We ran ωB97M-V/SMD//B3LYP-D4 on the oxidation of the Si-Ge bond of SiH(GeH₃)(OH)-GeH₃, a molecular model of SiGe, by CH₃C(O)OOH with HF in aqueous solution (stepwise oxidation by 1 molar preassociated etchant with 3 added explicit waters) (remark: this method missed its lab check; ωB97M-V's barriers for Ge and SiGe are far above those from measured etch rates) and found that its gas-phase electronic contribution to the activation free energy at 25 °C is 7.0 kJ mol⁻¹, its continuum solvation component of the Gibbs free energy barrier at 25 °C is 17.8 kJ mol⁻¹, its vibrational zero-point term in the activation Gibbs energy at T = 25 °C is -0.4 kJ mol⁻¹, its thermal enthalpy contribution to the Gibbs free energy of activation at 25 °C is -1.6 kJ mol⁻¹ and its contribution of the entropy of activation to ΔG‡ at 25 °C (−TΔS‡) is 58.6 kJ mol⁻¹.
When hydrolytic cleavage of the cadmium–tellurium bond of the CdTe model compound Cd(OH)(H₂O)₂-TeH by H₃O⁺ in aqueous acid (explicit solvation by 3 extra waters, 1 molar etchant, hydrolytic mechanism) is calculated with ωB97M-V/SMD//B3LYP-D4 (remark: this method missed its lab check; the metal has fewer neighbors than in many solids, so may react far more easily than its film; the metal may hold too few waters; ωB97M-V's barriers on metals are below measured ones), the gas-phase electronic contribution to the activation free energy at 25 °C is 131.2 kJ mol⁻¹, the continuum solvation component of the Gibbs free energy barrier at 25 °C is -66.7 kJ mol⁻¹, the vibrational zero-point term in the activation Gibbs energy at T = 25 °C is -11.3 kJ mol⁻¹, the thermal enthalpy contribution to the Gibbs free energy of activation at 25 °C is 5.3 kJ mol⁻¹ and the contribution of the entropy of activation to ΔG‡ at 25 °C (−TΔS‡) is -12.0 kJ mol⁻¹.
We ran ωB97M-V/SMD//B3LYP-D4 on the aqueous cleavage of the Si-C bond of Si(OH)₃-C₆H₅ (a cluster model of a low-k film, as made or after a plasma) by acid hydrolysis with H₃O⁺ (extra explicit H2O: 3, etchant: 1 mol/L, pathway: direct, no adduct) (remark: this method missed its lab check; probably too high, as the hydronium must stay beside the bond) and found that its gas-phase electronic contribution to the activation free energy at 25 °C is 16.1 kJ mol⁻¹, its continuum solvation component of the Gibbs free energy barrier at 25 °C is 53.0 kJ mol⁻¹, its vibrational zero-point term in the activation Gibbs energy at T = 25 °C is 0.9 kJ mol⁻¹, its thermal enthalpy contribution to the Gibbs free energy of activation at 25 °C is -4.2 kJ mol⁻¹ and its contribution of the entropy of activation to ΔG‡ at 25 °C (−TΔS‡) is 64.0 kJ mol⁻¹.
We ran ωB97M-V/SMD//B3LYP-D4 on Ge–O bond cleavage by aqueous F⁻ in Ge(OH)₃-OSiH₃ (a cluster model of SiGe oxide) (microsolvated by 4 extra waters, 1 mol/L etchant, associative route) (remark: this method missed its lab check) and found that its gas-phase electronic contribution to the activation free energy at 25 °C is 81.2 kJ mol⁻¹, its continuum solvation component of the Gibbs free energy barrier at 25 °C is -17.8 kJ mol⁻¹, its vibrational zero-point term in the activation Gibbs energy at T = 25 °C is -5.8 kJ mol⁻¹, its thermal enthalpy contribution to the Gibbs free energy of activation at 25 °C is -1.7 kJ mol⁻¹ and its contribution of the entropy of activation to ΔG‡ at 25 °C (−TΔS‡) is 2.5 kJ mol⁻¹.
We ran ωB97M-V/SMD//B3LYP-D4 on the aqueous oxidation of the Ge-Si bond of GeH2(OH)-SiH3 (a cluster model of SiGe) by ClO⁻ (3 further explicit waters, etchant at 1 mol/L, multistep oxidation) (remark: this method missed its lab check; only the oxidant's O transfer was searched, and its Cl transfer may be much faster; ωB97M-V's barriers for Ge and SiGe are far above those from measured etch rates) and found that its gas-phase electronic contribution to the activation free energy at 25 °C is -69.2 kJ mol⁻¹, its continuum solvation component of the Gibbs free energy barrier at 25 °C is 46.4 kJ mol⁻¹, its vibrational zero-point term in the activation Gibbs energy at T = 25 °C is 11.7 kJ mol⁻¹, its thermal enthalpy contribution to the Gibbs free energy of activation at 25 °C is -3.2 kJ mol⁻¹ and its contribution of the entropy of activation to ΔG‡ at 25 °C (−TΔS‡) is 59.9 kJ mol⁻¹.
When the aqueous cleavage of the Si-O bond of Si(OH)3-OSi(OSiH3)3 (a cluster model of SiO2) by H3PO4 (3 further explicit waters, etchant at 1 mol/L, associative path) is calculated with ωB97M-V/SMD//B3LYP-D4 (remark: this method missed its lab check), the gas-phase electronic contribution to the activation free energy at 25 °C is -45.1 kJ mol⁻¹, the continuum solvation component of the Gibbs free energy barrier at 25 °C is 32.8 kJ mol⁻¹, the vibrational zero-point term in the activation Gibbs energy at T = 25 °C is 11.8 kJ mol⁻¹, the thermal enthalpy contribution to the Gibbs free energy of activation at 25 °C is -2.9 kJ mol⁻¹ and the contribution of the entropy of activation to ΔG‡ at 25 °C (−TΔS‡) is 67.6 kJ mol⁻¹.
When the aqueous cleavage of the Zr-O bond of Zr(OH)3-OZr(OH)3 (a cluster model of ZrO2) by HF2⁻ with NH4⁺ (3 further explicit waters, etchant at 1 mol/L, its parts already together, a path on which the metal first binds the new group) is calculated with ωB97M-V/SMD//B3LYP-D4 (remark: this method missed its lab check; the metal has fewer neighbors than in many solids, so may react far more easily than its film; the metal may hold too few waters; ωB97M-V's barriers on metals are below measured ones; forms with a further bridge, which can be much lower, were left out), the gas-phase electronic contribution to the activation free energy at 25 °C is 42.2 kJ mol⁻¹, the continuum solvation component of the Gibbs free energy barrier at 25 °C is 15.8 kJ mol⁻¹, the vibrational zero-point term in the activation Gibbs energy at T = 25 °C is -6.1 kJ mol⁻¹, the thermal enthalpy contribution to the Gibbs free energy of activation at 25 °C is 0.8 kJ mol⁻¹ and the contribution of the entropy of activation to ΔG‡ at 25 °C (−TΔS‡) is -5.0 kJ mol⁻¹.
When the aqueous cleavage of the Cd-Se bond of Cd(OH)(H2O)2-SeH (a cluster model of CdSe) by OH⁻ (3 further explicit waters, etchant at 1 mol/L, hydrolysis) is calculated with ωB97M-V/SMD//B3LYP-D4 (remark: this method missed its lab check; the metal has fewer neighbors than in many solids, so may react far more easily than its film; the metal may hold too few waters; ωB97M-V's barriers on metals are below measured ones), the gas-phase electronic contribution to the activation free energy at 25 °C is 127.8 kJ mol⁻¹, the continuum solvation component of the Gibbs free energy barrier at 25 °C is -63.3 kJ mol⁻¹, the vibrational zero-point term in the activation Gibbs energy at T = 25 °C is -4.7 kJ mol⁻¹, the thermal enthalpy contribution to the Gibbs free energy of activation at 25 °C is 1.5 kJ mol⁻¹ and the contribution of the entropy of activation to ΔG‡ at 25 °C (−TΔS‡) is -3.5 kJ mol⁻¹.
We ran ωB97M-V/SMD//B3LYP-D4 on the oxidation of SiF₃-CH₂SiH₃ at the Si-C bond by CH₃CO₃H in water (a cluster model of SiC or SiCO) (3 additional explicit water molecules, 1 M etchant, stepwise oxidation) (remark: this method missed its lab check; probably too high, as this functional overestimates saddles with a long O-O bond) and found that its gas-phase electronic contribution to the activation free energy at 25 °C is 157.9 kJ mol⁻¹, its continuum solvation component of the Gibbs free energy barrier at 25 °C is -95.6 kJ mol⁻¹, its vibrational zero-point term in the activation Gibbs energy at T = 25 °C is 4.0 kJ mol⁻¹, its thermal enthalpy contribution to the Gibbs free energy of activation at 25 °C is -4.5 kJ mol⁻¹ and its contribution of the entropy of activation to ΔG‡ at 25 °C (−TΔS‡) is 65.7 kJ mol⁻¹.
When the aqueous cleavage of the In-O bond of In(OH)F(H2O)-OIn(OH)2(H2O) (a cluster model of In2O3) by HF with H3O⁺ (3 further explicit waters, etchant at 1 mol/L, its parts already together, a path on which the metal first binds the new group) is calculated with ωB97M-V/SMD//B3LYP-D4 (remark: this method missed its lab check; a structure keeps a stray imaginary mode; the metal has fewer neighbors than in many solids, so may react far more easily than its film; the metal may hold too few waters; ωB97M-V's barriers on metals are below measured ones; forms with a further bridge, which can be much lower, were left out), the gas-phase electronic contribution to the activation free energy at 25 °C is 46.4 kJ mol⁻¹, the continuum solvation component of the Gibbs free energy barrier at 25 °C is 14.7 kJ mol⁻¹, the vibrational zero-point term in the activation Gibbs energy at T = 25 °C is -7.8 kJ mol⁻¹, the thermal enthalpy contribution to the Gibbs free energy of activation at 25 °C is 2.1 kJ mol⁻¹ and the contribution of the entropy of activation to ΔG‡ at 25 °C (−TΔS‡) is -4.8 kJ mol⁻¹.
We ran ωB97M-V/SMD//B3LYP-D4 on the aqueous cleavage of the Si-O bond of Si(OH)2F-OSi(OH)3 (a cluster model of SiO2) by HF2⁻ (no further explicit waters, etchant at 1 mol/L, associative path) (remark: this method missed its lab check; with so few waters the barrier may be far off) and found that its gas-phase electronic contribution to the activation free energy at 25 °C is 58.8 kJ mol⁻¹, its continuum solvation component of the Gibbs free energy barrier at 25 °C is -10.4 kJ mol⁻¹, its vibrational zero-point term in the activation Gibbs energy at T = 25 °C is -9.0 kJ mol⁻¹, its thermal enthalpy contribution to the Gibbs free energy of activation at 25 °C is -0.2 kJ mol⁻¹ and its contribution of the entropy of activation to ΔG‡ at 25 °C (−TΔS‡) is -1.4 kJ mol⁻¹.
We ran ωB97M-V/SMD//B3LYP-D4 on the reaction in which H₂O₂ oxidises the Ge–Ge bond of the germanium model fragment GeH₂(GeH₃)-GeH₃ in an aqueous medium (microsolvated by 2 additional waters, 1 mol/L etchant, concerted oxidation) (remark: this method missed its lab check; ωB97M-V's barriers for Ge and SiGe are far above those from measured etch rates) and found that its gas-phase electronic contribution to the activation free energy at 25 °C is 155.8 kJ mol⁻¹, its continuum solvation component of the Gibbs free energy barrier at 25 °C is -31.1 kJ mol⁻¹, its vibrational zero-point term in the activation Gibbs energy at T = 25 °C is -3.4 kJ mol⁻¹, its thermal enthalpy contribution to the Gibbs free energy of activation at 25 °C is 3.5 kJ mol⁻¹ and its contribution of the entropy of activation to ΔG‡ at 25 °C (−TΔS‡) is 42.6 kJ mol⁻¹.
When the scission of the Si-N bond of Si(OH)₃-NHSi(OH)₃ (a Si3N4 model cluster) by H₂PO₄⁻ in aqueous solution (microsolvated by 3 extra waters, 1 mol/L etchant, associative route) is calculated with ωB97M-V/SMD//B3LYP-D4 (remark: this method missed its lab check; ωB97M-V's Si-N barriers are far below those from measured etch rates), the gas-phase electronic contribution to the activation free energy at 25 °C is 83.6 kJ mol⁻¹, the continuum solvation component of the Gibbs free energy barrier at 25 °C is -38.6 kJ mol⁻¹, the vibrational zero-point term in the activation Gibbs energy at T = 25 °C is 8.1 kJ mol⁻¹, the thermal enthalpy contribution to the Gibbs free energy of activation at 25 °C is -5.6 kJ mol⁻¹ and the contribution of the entropy of activation to ΔG‡ at 25 °C (−TΔS‡) is 12.1 kJ mol⁻¹.
When the aqueous cleavage of the Ge-Si bond of GeH(SiH3)2-SiH3 (a cluster model of SiGe) by water (helped by H3PO4) (3 further explicit waters, etchant at 1 mol/L, direct path with no adduct) is calculated with ωB97M-V/SMD//B3LYP-D4 (remark: this method missed its lab check; a lower path may exist; ωB97M-V's barriers for Ge and SiGe are far above those from measured etch rates), the gas-phase electronic contribution to the activation free energy at 25 °C is 177.1 kJ mol⁻¹, the continuum solvation component of the Gibbs free energy barrier at 25 °C is -16.3 kJ mol⁻¹, the vibrational zero-point term in the activation Gibbs energy at T = 25 °C is -10.6 kJ mol⁻¹, the thermal enthalpy contribution to the Gibbs free energy of activation at 25 °C is 2.6 kJ mol⁻¹ and the contribution of the entropy of activation to ΔG‡ at 25 °C (−TΔS‡) is 49.6 kJ mol⁻¹.
When the aqueous acid etch step on an oxidized Mo nitride surface (cluster MoO₂(OH)-NHMoO₂OH, Mo-N bond hydrolyzed with H₃O⁺) (explicit solvation by 3 extra waters, 1 molar etchant, hydrolytic mechanism) is calculated with ωB97M-V/SMD//B3LYP-D4 (remark: this method missed its lab check; the metal has fewer neighbors than in many solids, so may react far more easily than its film; the metal may hold too few waters; ωB97M-V's barriers on metals are below measured ones; forms with a further bridge, which can be much lower, were left out), the gas-phase electronic contribution to the activation free energy at 25 °C is -20.2 kJ mol⁻¹, the continuum solvation component of the Gibbs free energy barrier at 25 °C is 53.7 kJ mol⁻¹, the vibrational zero-point term in the activation Gibbs energy at T = 25 °C is -2.7 kJ mol⁻¹, the thermal enthalpy contribution to the Gibbs free energy of activation at 25 °C is -4.0 kJ mol⁻¹ and the contribution of the entropy of activation to ΔG‡ at 25 °C (−TΔS‡) is 7.8 kJ mol⁻¹.
We ran ωB97M-V/SMD//B3LYP-D4 on aqueous Hf-O scission with HF₂⁻ as the etching species (Hf(OH)₃-OHf(OH)₃ cluster for HfO₂) (with 6 extra explicit water molecules and 1 M etchant, route where the new group first attaches to the metal) (remark: this method missed its lab check; the metal has fewer neighbors than in many solids, so may react far more easily than its film; the metal may hold too few waters; ωB97M-V's barriers on metals are below measured ones; forms with a further bridge, which can be much lower, were left out) and found that its gas-phase electronic contribution to the activation free energy at 25 °C is 65.8 kJ mol⁻¹, its continuum solvation component of the Gibbs free energy barrier at 25 °C is -5.9 kJ mol⁻¹, its vibrational zero-point term in the activation Gibbs energy at T = 25 °C is -5.5 kJ mol⁻¹, its thermal enthalpy contribution to the Gibbs free energy of activation at 25 °C is -0.2 kJ mol⁻¹ and its contribution of the entropy of activation to ΔG‡ at 25 °C (−TΔS‡) is 1.5 kJ mol⁻¹.
When hydrolytic cleavage of the indium–phosphorus bond of the InP model compound InCl₂(H₂O)-PH₂ by H₃O⁺ in aqueous acid (explicit solvation by 3 extra waters, 1 molar etchant, hydrolytic mechanism) is calculated with ωB97M-V/SMD//B3LYP-D4 (remark: this method missed its lab check; the metal has fewer neighbors than in many solids, so may react far more easily than its film; the metal may hold too few waters; ωB97M-V's barriers on metals are below measured ones), the gas-phase electronic contribution to the activation free energy at 25 °C is -29.9 kJ mol⁻¹, the continuum solvation component of the Gibbs free energy barrier at 25 °C is 37.8 kJ mol⁻¹, the vibrational zero-point term in the activation Gibbs energy at T = 25 °C is 0.1 kJ mol⁻¹, the thermal enthalpy contribution to the Gibbs free energy of activation at 25 °C is -3.5 kJ mol⁻¹ and the contribution of the entropy of activation to ΔG‡ at 25 °C (−TΔS‡) is 62.6 kJ mol⁻¹.
We ran ωB97M-V/SMD//B3LYP-D4 on the aqueous-phase scission of the Si-C linkage by OH⁻ in the Si(OH)₃-CH₃ cluster representing an organosilicate low-κ dielectric (microsolvated by 4 extra waters, 1 mol/L etchant, associative route) (remark: this method missed its lab check; B3LYP-D4 and ωB97M-V disagree, so the saddle may be misplaced) and found that its gas-phase electronic contribution to the activation free energy at 25 °C is 124.9 kJ mol⁻¹, its continuum solvation component of the Gibbs free energy barrier at 25 °C is 10.4 kJ mol⁻¹, its vibrational zero-point term in the activation Gibbs energy at T = 25 °C is -5.2 kJ mol⁻¹, its thermal enthalpy contribution to the Gibbs free energy of activation at 25 °C is -2.3 kJ mol⁻¹ and its contribution of the entropy of activation to ΔG‡ at 25 °C (−TΔS‡) is 5.8 kJ mol⁻¹.
We ran ωB97M-V/SMD//B3LYP-D4 on the oxidation of the Si-Si linkage in SiH₂(SiH₃)-SiH₃ (a molecular model of silicon) in aqueous media with H₂O₂ as the oxidant (4 additional explicit water molecules, 1 M etchant, stepwise oxidation) (remark: this method missed its lab check) and found that its gas-phase electronic contribution to the activation free energy at 25 °C is 78.0 kJ mol⁻¹, its continuum solvation component of the Gibbs free energy barrier at 25 °C is -11.0 kJ mol⁻¹, its vibrational zero-point term in the activation Gibbs energy at T = 25 °C is 0.0 kJ mol⁻¹, its thermal enthalpy contribution to the Gibbs free energy of activation at 25 °C is -1.3 kJ mol⁻¹ and its contribution of the entropy of activation to ΔG‡ at 25 °C (−TΔS‡) is 52.8 kJ mol⁻¹.
When NH₃-assisted hydrolysis of the Ge–Ge bond in the germanium cluster model GeH(GeH₃)(OH)-GeH₃ in aqueous solution (microsolvated by 3 extra waters, 1 mol/L etchant, associative route) is calculated with ωB97M-V/SMD//B3LYP-D4 (remark: this method missed its lab check; ωB97M-V's barriers for Ge and SiGe are far above those from measured etch rates), the gas-phase electronic contribution to the activation free energy at 25 °C is 73.5 kJ mol⁻¹, the continuum solvation component of the Gibbs free energy barrier at 25 °C is -10.8 kJ mol⁻¹, the vibrational zero-point term in the activation Gibbs energy at T = 25 °C is -3.8 kJ mol⁻¹, the thermal enthalpy contribution to the Gibbs free energy of activation at 25 °C is -2.4 kJ mol⁻¹ and the contribution of the entropy of activation to ΔG‡ at 25 °C (−TΔS‡) is 59.4 kJ mol⁻¹.
When the wet-etch scission of the Si-Si bond of the phosphorus-doped silicon model cluster Si(OH)₃-SiH₂PH₂ by OH⁻ (microsolvated by 3 extra waters, 1 mol/L etchant, associative route) is calculated with ωB97M-V/SMD//B3LYP-D4 (remark: this method missed its lab check), the gas-phase electronic contribution to the activation free energy at 25 °C is 30.2 kJ mol⁻¹, the continuum solvation component of the Gibbs free energy barrier at 25 °C is 16.8 kJ mol⁻¹, the vibrational zero-point term in the activation Gibbs energy at T = 25 °C is -1.8 kJ mol⁻¹, the thermal enthalpy contribution to the Gibbs free energy of activation at 25 °C is -3.9 kJ mol⁻¹ and the contribution of the entropy of activation to ΔG‡ at 25 °C (−TΔS‡) is 10.8 kJ mol⁻¹.